First-principles data

When BiCu$_{2}$SbS$_{4}$ [Pmn2$_{1}$, no. 31] is calculated with the RPA on parting layers (on PBEsol's orbitals, with r²SCAN+rVV10's spacing and relaxation), the ACFDT-RPA exfoliation energy E$_{exf}$ is 57.6 meV/Å².
When TlRhO2(OH)2 [Pc] is calculated with the RPA on parting layers (on PBEsol's orbitals, with r²SCAN+rVV10's spacing and relaxation), the ACFDT-RPA exfoliation energy E$_{exf}$ is 62.1 meV/Å².